Simulation summary

When Fe$_6$CdSi (R$\bar{3}$m, no. 166) (ferromagnetic) is calculated with WC, the calculated VBM–CBM gap is 0.00 eV.

We ran rev-vdW-DF2 on Y$_2$Pt$_3$PdCd$_2$ (P3m1, no. 156) and found that its calculated VBM–CBM gap is 0.00 eV.

When Mg$_2$AlVO$_6$ (R3, no. 146) is calculated with GW (G0W0@HSE06), the calculated VBM–CBM gap is 4.39 eV.

When Ag₂IrCl₆ (R3̄) is calculated with HISS, the calculated VBM–CBM gap is 0.00 eV.